First-principles data

According to BEEF-vdW, ordered In0.2Ga0.8As0.2Sb0.8 [R3m] has a density of states within about 0.2 eV of the Fermi energy of 0.056 states/eV per atom.

According to r²SCAN+rVV10, FeNi2Cu [P4/mmm] has a density of states within about 0.2 eV of the Fermi energy of 0.614 states/eV per atom, a mean carrier speed at the Fermi energy of 4.712 10⁵ m/s, a DOS spin polarization near E_F of -54.79 % and a largest local spin magnetic moment μ_spin of 2.975 μB.